MACE-MPA-0+D3(BJ) (machine-learned potential) run on GaAlInN₃ (P3m1), neutral V_Ga defect, 24-site supercell, all Δμ = 0 relative to the elemental phases finished: formation energy = 3.74 eV
DFT-PBE run on PdNiSi(101̄0) (P6̄2m), 21.3 Å slab finished: surface energy = 1.70 J/m2
DFT-PBE run on MoPt₂(010) (Immm), 7.9 Å slab finished: density of states within about 0.2 eV of the Fermi level = 0.949 states/eV per atom
DFT-PBEsol run on Li (lithium), (110) slab, about 10 Å thick, with sodium in place of the outermost lithium finished: work function = 3.11 eV
r²SCAN+SOC run on SrAlGe(112̄0) (P6̄m2), 10.7 Å slab finished: work function = 3.72 eV
rev-vdW-DF2 run on FeOCl (iron oxychloride) (P2/c), Sn_Fe defect, site fraction 1/12 finished: lattice constant a = 3.380 Å, lattice constant b = 7.836 Å, lattice constant c = 4.962 Å, mean distance from the doped site to its 2 nearest neighbours = 2.035 Å, change in volume per atom = 2.295 %
DFT-PBEsol run on NaCl-type gadolinium antimonide, neutral V_Sb defect, supercell of 32 atoms (remark: doubtful) finished: net spin moment of the cell = 112.6 μB
DFT-r2SCAN run on SrBiTe₂F, ultrathin sheet (remark: doubtful: the k-mesh, or the interpolation on it, may be too coarse) finished: ionization potential = 5.21 eV